anti-K2NiF4-type Ca4P2O(001) covered by B2 TbZn(100) by r2SCAN+rVV10 (remark: this method failed a lab check: work of separation) => work of separation 1.30 J/m²
Mo(110) on VB(111) (CrB structure) by r2SCAN+rVV10 => work of separation 5.28 J/m², work of adhesion (at most twice the metal's surface energy) 5.28 J/m², contact angle 56 degrees, spacing 1.72 Å
monoclinic BaBiO3(10-1) covered by α-Al(110) by r2SCAN+rVV10 (remark: this method failed a lab check: work of separation) => work of separation 3.12 J/m²
cubic AgBr(100) covered by orthorhombic Sr3Sn2O7(100) by r2SCAN+rVV10 => work of separation 0.94 J/m², shortest distance across 2.36 Å, interface dipole -2.42 eV
corundum-type Cr2O3(01-12) covered by orthorhombic Si2N2O(110) by r2SCAN+rVV10 => work of separation 3.03 J/m², shortest distance across 1.68 Å, interface dipole 0.83 eV
rhombohedral LiNbO3(11-20) covered by tetragonal MgF2(100) by r2SCAN+rVV10 => work of separation 1.77 J/m², shortest distance across 1.82 Å, interface dipole 0.62 eV
cubic CrN(100) covered by tetragonal MgSiAs2(001) by r2SCAN+rVV10 => work of separation 1.28 J/m², shortest distance across 1.99 Å, interface dipole 1.46 eV
Pbcn Rh2O3(001) on P42/nmc HfO2(100) by r2SCAN+rVV10 => work of separation 1.64 J/m², shortest distance across 1.99 Å, interface dipole 1.20 eV
Pbcn MgTe2O5(110) on P3121 Te(10-10) by r2SCAN+rVV10 => work of separation 0.29 J/m², shortest distance across 3.26 Å, interface dipole 0.35 eV
Sb(0001) deposited on Y2Si2O7(110) by r2SCAN+rVV10 (remark: this method failed a lab check: a work of adhesion's change between two substrates) => work of separation 0.32 J/m², work of adhesion (at most twice the metal's surface energy) 0.32 J/m², contact angle 87 degrees
tetragonal AgAlS2(110) covered by tetragonal ZnSiAs2(110), coincidence cell 2 by r2SCAN+rVV10 => work of separation 0.72 J/m², shortest distance across 2.17 Å, interface dipole -0.40 eV
bct In(110) covered by cubic Laves phase HfMo2(100) by r2SCAN+rVV10 => work of separation 3.36 J/m², shortest distance across 2.88 Å, contact potential -0.32 eV
TiAl(101) deposited on Zr-ended CaZrO3(010) by r2SCAN+rVV10 (remark: this method failed a lab check: a work of adhesion's change between two substrates) => work of separation 1.72 J/m², work of adhesion (at most twice the metal's surface energy) 1.72 J/m², contact angle 99 degrees
tetragonal Cu2ZnGeSe4(101) covered by tetragonal NbP(103) by r2SCAN+rVV10 (remark: this method failed a lab check: work of separation) => work of separation 1.09 J/m²
P63/mmc Ru2B3(10-11) on Pa-3 PdAs2(100) by r2SCAN+rVV10 => work of separation 2.49 J/m², shortest distance across 2.19 Å, contact potential 0.22 eV
AgMg(110) on Ta-ended Ta2B(001) (CuAl2 structure) by r2SCAN+rVV10 => work of separation 2.96 J/m², work of adhesion (at most twice the metal's surface energy) 2.18 J/m², contact angle 0 degrees, spacing 2.50 Å
Fm-3m ThN(110) on I-42d AgAlSe2(101) by r2SCAN+rVV10 (remark: this method failed a lab check: work of separation) => work of separation 1.54 J/m²
hexagonal MoSe2(0001) covered by rhombohedral Bi3Se4(0001) by r2SCAN+rVV10 (remark: this method failed a lab check: work of separation) => work of separation 0.26 J/m²
Au(001) deposited on OsB2(110) by r2SCAN+rVV10 => work of separation 2.78 J/m², work of adhesion (at most twice the metal's surface energy) 2.78 J/m², contact angle 4 degrees, spacing 1.98 Å
orthorhombic Sc2S3(001) covered by cubic Sc3InN(110) by r2SCAN+rVV10 (remark: this method failed a lab check: work of separation) => work of separation 1.50 J/m²
cubic CdSe(110) covered by rutile-type RuO2(100) by r2SCAN+rVV10 (remark: this method failed a lab check: work of separation) => work of separation 0.80 J/m²
Al(001) deposited on PtCoO2(01−12) by r2SCAN+rVV10 (remark: this method failed its lab check) => work of separation 2.87 J/m², work of adhesion (at most twice the metal's surface energy) 2.39 J/m², contact angle 0 degrees
orthorhombic CoGe2(111) covered by orthorhombic ZrSi(010) by r2SCAN+rVV10 => work of separation 2.82 J/m², shortest distance across 2.33 Å, contact potential -0.12 eV
P63/mmc SrAgP(10-12) on P41212 MgAs4(101) by r2SCAN+rVV10 => work of separation 1.18 J/m², shortest distance across 2.36 Å, interface dipole -1.25 eV